{"formula": "pair of neutral Pd and Ta atoms in vacuum", "case": "lowest state found, E(AB) − E(A) − E(B)", "xc": "scalar-relativistic MP2", "remark": "not checked against measurements; lacks spin-orbit coupling, which matters here", "pair potential V(r) at r = 1.1 Å [eV]": 138.1, "pair potential V(r) at r = 1.2 Å [eV]": 83.67, "pair potential V(r) at r = 1.3 Å [eV]": 50.09, "pair potential V(r) at r = 1.4 Å [eV]": 28.99, "pair potential V(r) at r = 1.5 Å [eV]": 15.85, "pair potential V(r) at r = 1.6 Å [eV]": 7.754}
{"formula": "pair of neutral Fe and Rh atoms in vacuum", "case": "lowest state found, E(AB) − E(A) − E(B)", "xc": "scalar-relativistic r2SCAN", "remark": "not checked against measurements", "pair potential V(r) at r = 2 Å [eV]": -2.809}
{"formula": "an isolated pair of neutral Rb and Lu atoms", "case": "lowest electronic state found, relative to the separate atoms", "xc": "scalar-relativistic LDA", "remark": "not checked against measurements", "pair potential V(r) at r = 0.8 Å [eV]": 540.4, "pair potential V(r) at r = 0.9 Å [eV]": 336.1, "pair potential V(r) at r = 1 Å [eV]": 214.3, "pair potential V(r) at r = 1.1 Å [eV]": 140.4, "pair potential V(r) at r = 1.2 Å [eV]": 92.87, "pair potential V(r) at r = 1.3 Å [eV]": 62.47}
{"formula": "pair of neutral Rb and W atoms in vacuum", "case": "lowest state found, E(AB) − E(A) − E(B)", "xc": "scalar-relativistic LDA", "remark": "not checked against measurements; lacks spin-orbit coupling, which matters here", "pair potential V(r) at r = 1.8 Å [eV]": 6.994, "pair potential V(r) at r = 2 Å [eV]": 2.675, "pair potential V(r) at r = 2.2 Å [eV]": 0.585, "pair potential V(r) at r = 2.4 Å [eV]": -0.481, "pair potential V(r) at r = 2.6 Å [eV]": -1.093, "pair potential V(r) at r = 2.8 Å [eV]": -1.434}
{"formula": "pair of neutral Sr and In atoms in vacuum", "case": "lowest state found, E(AB) − E(A) − E(B)", "xc": "scalar-relativistic ωB97M-V", "remark": "not checked against measurements", "pair potential V(r) at r = 2.2 Å [eV]": 3.543, "pair potential V(r) at r = 2.4 Å [eV]": 1.798, "pair potential V(r) at r = 2.6 Å [eV]": 0.891, "pair potential V(r) at r = 2.8 Å [eV]": 0.324}
{"formula": "pair of neutral Si and V atoms in vacuum", "case": "lowest state found, E(AB) − E(A) − E(B)", "xc": "scalar-relativistic LDA", "remark": "not checked against measurements", "pair potential V(r) at r = 0.45 Å [eV]": 932.2, "pair potential V(r) at r = 0.5 Å [eV]": 691.2, "pair potential V(r) at r = 0.6 Å [eV]": 409.1, "pair potential V(r) at r = 0.7 Å [eV]": 261.4, "pair potential V(r) at r = 0.8 Å [eV]": 169.2, "pair potential V(r) at r = 0.9 Å [eV]": 104.4}
{"formula": "pair of neutral Ar and V atoms in vacuum", "case": "lowest state found, E(AB) − E(A) − E(B)", "xc": "scalar-relativistic CCSD(T)", "remark": "not checked against measurements", "pair potential V(r) at r = 1.1 Å [eV]": 54.52, "pair potential V(r) at r = 1.2 Å [eV]": 37.33, "pair potential V(r) at r = 1.3 Å [eV]": 25.80, "pair potential V(r) at r = 1.4 Å [eV]": 17.79, "pair potential V(r) at r = 1.5 Å [eV]": 12.20, "pair potential V(r) at r = 1.6 Å [eV]": 8.281}
{"formula": "pair of neutral Rh and Hg atoms in vacuum", "case": "lowest state found, E(AB) − E(A) − E(B)", "xc": "scalar-relativistic CCSD(T)", "remark": "not checked against measurements", "pair potential V(r) at r = 0.4 Å [eV]": 8081.8, "pair potential V(r) at r = 1 Å [eV]": 286.5, "pair potential V(r) at r = 1.1 Å [eV]": 185.4, "pair potential V(r) at r = 1.2 Å [eV]": 121.3, "pair potential V(r) at r = 1.3 Å [eV]": 79.89, "pair potential V(r) at r = 1.4 Å [eV]": 52.34}
{"formula": "pair of neutral Ti and V atoms in vacuum", "case": "lowest state found, E(AB) − E(A) − E(B)", "xc": "scalar-relativistic Hartree-Fock", "remark": "not checked against measurements", "pair potential V(r) at r = 1.1 Å [eV]": 43.37, "pair potential V(r) at r = 1.2 Å [eV]": 28.15, "pair potential V(r) at r = 1.3 Å [eV]": 18.77, "pair potential V(r) at r = 1.4 Å [eV]": 13.17, "pair potential V(r) at r = 1.5 Å [eV]": 9.692, "pair potential V(r) at r = 1.6 Å [eV]": 7.308}
{"formula": "pair of neutral N and Ti atoms in vacuum", "case": "lowest state found, E(AB) − E(A) − E(B)", "xc": "scalar-relativistic LDA", "remark": "not checked against measurements", "pair potential V(r) at r = 0.1 Å [eV]": 11190.7, "pair potential V(r) at r = 0.125 Å [eV]": 7838.0, "pair potential V(r) at r = 0.15 Å [eV]": 5757.2, "pair potential V(r) at r = 0.2 Å [eV]": 3358.0, "pair potential V(r) at r = 0.25 Å [eV]": 2092.4, "pair potential V(r) at r = 0.3 Å [eV]": 1378.9}
{"formula": "pair of neutral Te and I atoms in vacuum", "case": "lowest state found, E(AB) − E(A) − E(B)", "xc": "scalar-relativistic CCSD(T)", "remark": "not checked against measurements", "pair potential V(r) at r = 1.4 Å [eV]": 68.20, "pair potential V(r) at r = 1.5 Å [eV]": 46.94, "pair potential V(r) at r = 1.6 Å [eV]": 31.89, "pair potential V(r) at r = 1.8 Å [eV]": 13.58, "pair potential V(r) at r = 2 Å [eV]": 4.544, "pair potential V(r) at r = 2.2 Å [eV]": 0.326}
{"formula": "pair of neutral Te and Re atoms in vacuum", "case": "lowest state found, E(AB) − E(A) − E(B)", "xc": "scalar-relativistic LDA", "remark": "not checked against measurements", "pair potential V(r) at r = 0.9 Å [eV]": 475.5, "pair potential V(r) at r = 1 Å [eV]": 301.6}
{"formula": "an isolated pair of neutral Ar and Rh atoms", "case": "lowest electronic state found, relative to the separate atoms", "xc": "scalar-relativistic PBE0", "remark": "not checked against measurements", "pair potential V(r) at r = 2 Å [eV]": 1.169, "pair potential V(r) at r = 2.2 Å [eV]": 0.478, "pair potential V(r) at r = 2.4 Å [eV]": 0.315, "pair potential V(r) at r = 2.6 Å [eV]": 0.231, "pair potential V(r) at r = 2.8 Å [eV]": 0.121, "pair potential V(r) at r = 3 Å [eV]": 0.064}
{"formula": "pair of neutral He and Sn atoms in vacuum", "case": "lowest state found, E(AB) − E(A) − E(B)", "xc": "scalar-relativistic r2SCAN", "remark": "not checked against measurements", "pair potential V(r) at r = 0.8 Å [eV]": 55.72, "pair potential V(r) at r = 0.9 Å [eV]": 35.60, "pair potential V(r) at r = 1 Å [eV]": 22.79, "pair potential V(r) at r = 1.1 Å [eV]": 14.66, "pair potential V(r) at r = 1.2 Å [eV]": 9.509, "pair potential V(r) at r = 1.3 Å [eV]": 6.225}
{"formula": "pair of neutral Mn and Zn atoms in vacuum", "case": "lowest state found, E(AB) − E(A) − E(B)", "xc": "scalar-relativistic PBE0", "remark": "not checked against measurements", "pair potential V(r) at r = 2 Å [eV]": 1.980, "pair potential V(r) at r = 2.2 Å [eV]": 1.076, "pair potential V(r) at r = 2.4 Å [eV]": 0.469, "pair potential V(r) at r = 2.6 Å [eV]": 0.154, "pair potential V(r) at r = 2.8 Å [eV]": 0.000}
{"formula": "pair of neutral Rh and Pd atoms in vacuum", "case": "lowest state found, E(AB) − E(A) − E(B)", "xc": "scalar-relativistic MP2", "remark": "not checked against measurements", "pair potential V(r) at r = 1.1 Å [eV]": 124.7, "pair potential V(r) at r = 1.2 Å [eV]": 78.43, "pair potential V(r) at r = 1.3 Å [eV]": 48.60, "pair potential V(r) at r = 1.4 Å [eV]": 29.36, "pair potential V(r) at r = 1.6 Å [eV]": 9.437}
{"formula": "pair of neutral Cr and Mn atoms in vacuum", "case": "lowest state found, E(AB) − E(A) − E(B)", "xc": "scalar-relativistic r2SCAN", "remark": "not checked against measurements", "pair potential V(r) at r = 1.8 Å [eV]": 0.492, "pair potential V(r) at r = 2 Å [eV]": -0.179, "pair potential V(r) at r = 2.2 Å [eV]": -0.567}
{"formula": "an isolated pair of neutral O and Tl atoms", "case": "lowest electronic state found, relative to the separate atoms", "xc": "scalar-relativistic MP2", "remark": "not checked against measurements; lacks spin-orbit coupling, which matters here", "pair potential V(r) at r = 0.8 Å [eV]": 196.1, "pair potential V(r) at r = 0.9 Å [eV]": 120.1, "pair potential V(r) at r = 1 Å [eV]": 74.00, "pair potential V(r) at r = 1.1 Å [eV]": 44.50, "pair potential V(r) at r = 1.2 Å [eV]": 25.71, "pair potential V(r) at r = 1.3 Å [eV]": 13.83}
{"formula": "an isolated pair of neutral Lu and Ir atoms", "case": "lowest electronic state found, relative to the separate atoms", "xc": "scalar-relativistic ωB97M-V", "remark": "not checked against measurements", "pair potential V(r) at r = 1 Å [eV]": 266.6}
{"formula": "pair of neutral Ag and Tl atoms in vacuum", "case": "lowest state found, E(AB) − E(A) − E(B)", "xc": "scalar-relativistic PBE0", "remark": "not checked against measurements", "pair potential V(r) at r = 0.9 Å [eV]": 500.8, "pair potential V(r) at r = 1 Å [eV]": 320.5, "pair potential V(r) at r = 1.1 Å [eV]": 207.9}
{"formula": "pair of neutral Cr and Ir atoms in vacuum", "case": "lowest state found, E(AB) − E(A) − E(B)", "xc": "scalar-relativistic MP2", "remark": "not checked against measurements; lacks spin-orbit coupling, which matters here", "pair potential V(r) at r = 1 Å [eV]": 132.2, "pair potential V(r) at r = 1.1 Å [eV]": 76.90, "pair potential V(r) at r = 1.2 Å [eV]": 43.05, "pair potential V(r) at r = 1.8 Å [eV]": -1.607}
{"formula": "pair of neutral Fe and La atoms in vacuum", "case": "lowest state found, E(AB) − E(A) − E(B)", "xc": "scalar-relativistic LDA", "remark": "not checked against measurements", "pair potential V(r) at r = 0.3 Å [eV]": 8919.2, "pair potential V(r) at r = 0.35 Å [eV]": 5980.2, "pair potential V(r) at r = 0.4 Å [eV]": 4182.4, "pair potential V(r) at r = 0.45 Å [eV]": 2956.2, "pair potential V(r) at r = 0.5 Å [eV]": 2101.3, "pair potential V(r) at r = 0.6 Å [eV]": 1130.1}
{"formula": "an isolated pair of neutral K and Zn atoms", "case": "lowest electronic state found, relative to the separate atoms", "xc": "scalar-relativistic LDA", "remark": "not checked against measurements", "pair potential V(r) at r = 0.5 Å [eV]": 1081.6, "pair potential V(r) at r = 0.6 Å [eV]": 574.3, "pair potential V(r) at r = 0.7 Å [eV]": 324.3, "pair potential V(r) at r = 0.8 Å [eV]": 197.1, "pair potential V(r) at r = 0.9 Å [eV]": 126.5, "pair potential V(r) at r = 1 Å [eV]": 83.47}
{"formula": "pair of neutral N and Xe atoms in vacuum", "case": "lowest state found, E(AB) − E(A) − E(B)", "xc": "scalar-relativistic r2SCAN", "remark": "not checked against measurements", "pair potential V(r) at r = 1.8 Å [eV]": 2.647, "pair potential V(r) at r = 2 Å [eV]": 2.029, "pair potential V(r) at r = 2.2 Å [eV]": 1.340, "pair potential V(r) at r = 2.4 Å [eV]": 0.725, "pair potential V(r) at r = 2.6 Å [eV]": 0.376, "pair potential V(r) at r = 2.8 Å [eV]": 0.183}
{"formula": "pair of neutral Cr and Cs atoms in vacuum", "case": "lowest state found, E(AB) − E(A) − E(B)", "xc": "scalar-relativistic r2SCAN", "remark": "not checked against measurements", "pair potential V(r) at r = 2.2 Å [eV]": 1.703, "pair potential V(r) at r = 2.4 Å [eV]": 0.718, "pair potential V(r) at r = 2.6 Å [eV]": 0.152, "pair potential V(r) at r = 2.8 Å [eV]": -0.186, "pair potential V(r) at r = 3 Å [eV]": -0.383}
{"formula": "pair of neutral Ta and Bi atoms in vacuum", "case": "lowest state found, E(AB) − E(A) − E(B)", "xc": "scalar-relativistic PBE0", "remark": "not checked against measurements", "pair potential V(r) at r = 0.45 Å [eV]": 7964.6, "pair potential V(r) at r = 0.5 Å [eV]": 5535.8, "pair potential V(r) at r = 0.6 Å [eV]": 2856.2, "pair potential V(r) at r = 0.7 Å [eV]": 1591.0, "pair potential V(r) at r = 0.8 Å [eV]": 927.4, "pair potential V(r) at r = 0.9 Å [eV]": 561.7}
{"formula": "pair of neutral Si and P atoms in vacuum", "case": "lowest state found, E(AB) − E(A) − E(B)", "xc": "scalar-relativistic PBE0", "remark": "not checked against measurements", "pair potential V(r) at r = 0.4 Å [eV]": 1030.0, "pair potential V(r) at r = 0.45 Å [eV]": 778.1, "pair potential V(r) at r = 0.5 Å [eV]": 573.1, "pair potential V(r) at r = 0.6 Å [eV]": 324.6, "pair potential V(r) at r = 0.7 Å [eV]": 196.3, "pair potential V(r) at r = 0.8 Å [eV]": 125.5}
{"formula": "an isolated pair of neutral He and Zn atoms", "case": "lowest electronic state found, relative to the separate atoms", "xc": "scalar-relativistic CCSD(T)", "remark": "not checked against measurements", "pair potential V(r) at r = 0.05 Å [eV]": 11768.6, "pair potential V(r) at r = 0.07 Å [eV]": 7389.2, "pair potential V(r) at r = 0.1 Å [eV]": 4340.2, "pair potential V(r) at r = 0.125 Å [eV]": 3039.2, "pair potential V(r) at r = 0.15 Å [eV]": 2226.9, "pair potential V(r) at r = 0.2 Å [eV]": 1287.3}
{"formula": "an isolated pair of neutral Sr and Tl atoms", "case": "lowest electronic state found, relative to the separate atoms", "xc": "scalar-relativistic PBE0", "remark": "not checked against measurements; lacks spin-orbit coupling, which matters here", "pair potential V(r) at r = 3 Å [eV]": -0.321}
{"formula": "pair of neutral Mg and Ti atoms in vacuum", "case": "lowest state found, E(AB) − E(A) − E(B)", "xc": "scalar-relativistic CCSD(T)", "remark": "not checked against measurements", "pair potential V(r) at r = 0.45 Å [eV]": 815.6, "pair potential V(r) at r = 0.5 Å [eV]": 596.3, "pair potential V(r) at r = 0.6 Å [eV]": 343.7, "pair potential V(r) at r = 0.7 Å [eV]": 217.4, "pair potential V(r) at r = 0.8 Å [eV]": 147.5, "pair potential V(r) at r = 0.9 Å [eV]": 102.8}
{"formula": "pair of neutral Cr and Nb atoms in vacuum", "case": "lowest state found, E(AB) − E(A) − E(B)", "xc": "scalar-relativistic MP2", "remark": "not checked against measurements", "pair potential V(r) at r = 0.35 Å [eV]": 4469.3, "pair potential V(r) at r = 0.4 Å [eV]": 3100.9, "pair potential V(r) at r = 0.45 Å [eV]": 2226.2, "pair potential V(r) at r = 0.5 Å [eV]": 1631.8, "pair potential V(r) at r = 0.6 Å [eV]": 920.7, "pair potential V(r) at r = 0.7 Å [eV]": 523.8}
{"formula": "pair of neutral Br and Pd atoms in vacuum", "case": "lowest state found, E(AB) − E(A) − E(B)", "xc": "scalar-relativistic Hartree-Fock", "remark": "not checked against measurements", "pair potential V(r) at r = 0.7 Å [eV]": 776.6, "pair potential V(r) at r = 0.8 Å [eV]": 481.0, "pair potential V(r) at r = 0.9 Å [eV]": 298.2, "pair potential V(r) at r = 1 Å [eV]": 183.1, "pair potential V(r) at r = 1.1 Å [eV]": 113.4, "pair potential V(r) at r = 1.2 Å [eV]": 71.31}